r²SCAN gives orthorhombic Cd4SSeTe2 [Pmm2] (remark: doubtful: it includes the strain energy of another functional's geometry) a formation energy per atom of -0.50 eV/atom.
r²SCAN gives RbCa<sub>2</sub>TaO<sub>5</sub> (rubidium calcium tantalum oxide) [No. 71] a formation energy per atom of -3.06 eV/atom.